Simulation summary

When PdTeO3 in No. 11 (-1% isotropic strain within the (001) plane) is calculated with HSE12, the theoretical band gap is 2.4 eV. When ZrIr6Al in No. 123 (+2% uniaxial deformation along [001]) is calculated with MGGAC, the density of states within about 0.2 eV of the Fermi level is 0.760 states/eV per atom. When RbAlSe2O8 in No. 164 (under 12 GPa) is calculated with PBEsol+D3, the mean electron mass is 0.50 electron masses. When C22H17N in C2 (at 3 GPa) is calculated with r2SCAN+D3(BJ), the theoretical smallest direct gap is 2.856 eV. We ran hybrid DFT (HSE06) on Ir2PbGa2 in No. 194 and found that its density of states within about 0.2 eV of the Fermi level is 0.293 states/eV per atom. We ran DFT (r2SCAN) on Hf2PtNiGe2 in R3m and found that its energy of formation is -0.9 eV per atom. We ran DFT (r2SCAN) on Ag2SnSbS4 in No. 10 and found that its density of states within about 0.2 eV of the Fermi level is 0.199 states/eV per atom. When Na2PdBr6 in R-3 is calculated with DFT-LDA, the theoretical band gap is 0.9 eV. When VPt2S6 in R-3 (spins ferromagnetic) is calculated with PBEsol+SOC, the density of states within about 0.4 eV of the Fermi level is 0.468 states/eV per atom, the largest spin moment on one atom is 1.221 μB and the largest orbital moment on one atom, in size is 0.073 μB. When Ca3ScPt4 in No. 123 is calculated with SevenNet-0 (machine-learned potential), the elastic constant C44 is 24.28 GPa, the Poisson's ratio (Hill average) is 0.387, the longitudinal speed of sound in a polycrystal is 3.161 km/s, the transverse speed of sound in a polycrystal is 1.357 km/s and the elastic Debye temperature is 166.4 K. When TaMo3Se8 in No. 44 is calculated with rev-vdW-DF2, the density of states within about 0.4 eV of the Fermi level is 0.347 states/eV per atom. We ran DFT (r2SCAN) on Cu3TaS3Te in No. 160 (+1% uniaxial deformation along [1-100]) and found that its volume is 22 Å³ per atom.